Simulation summary

Cu2InSb (space group R-3m) was studied in HSE (remark: doubtful: it relaxed to a cell whose proportions differ from the given one's by over 8%; without LO-TO splitting), where its highest-frequency Γ mode without LO–TO splitting equals 148 cm⁻¹. Within MACE-MPA-0+D3(BJ) (machine-learned potential), Zr2TiS3H3Cl3 (space group Cm) (remark: without LO-TO splitting) is found to have a highest-frequency Γ mode without LO–TO splitting of 1214 cm⁻¹. ZrCuSi2 (space group P4/nmm) was studied in r²SCAN (remark: without LO-TO splitting), where its highest-frequency Γ mode without LO–TO splitting equals 359 cm⁻¹. Within GFN1-xTB (tight binding), Al5P2As2Sb (space group I-4m2) (remark: without LO-TO splitting) is found to have a highest-frequency Γ mode without LO–TO splitting of 409 cm⁻¹. Zn2OCl2 (space group P-3m1) was studied in SevenNet-0+D3(BJ) (machine-learned potential) (remark: without LO-TO splitting), where its highest-frequency Γ mode without LO–TO splitting equals 377 cm⁻¹. TaC (space group Cmcm) (constrained to the TaB lattice) was studied in GGA-PBEsol (remark: without LO-TO splitting), where its highest-frequency Γ mode without LO–TO splitting equals 571 cm⁻¹. Within HSE, AlSrBaGe (space group Amm2) (remark: without LO-TO splitting) is found to have a highest-frequency Γ mode without LO–TO splitting of 259 cm⁻¹. PbSn2Si5 (space group P-42m) was studied in GGA-PBEsol (remark: without LO-TO splitting), where its highest-frequency Γ mode without LO–TO splitting equals 421 cm⁻¹.